Computed values

We ran LAK on r2SCAN geometries on a Zn atom (bonded to 4 O; 3.69 Å from the defect) at an O vacancy holding one H (charge +1; as H on metal; the missing O was bonded to 3 In and 1 Zn; nearest metals In at 2.1 Å, In at 2.1 Å, In at 2.5 Å, Zn at 2.7 Å and Ga at 3.1 Å) in InGaZnO4 quenched into the amorphous state at 3 K ps⁻¹ (remark: such values missed their lab check; a learned potential made the glass) and found that its nuclear quadrupole coupling constant C_Q of ⁶⁷Zn is 18.8 MHz.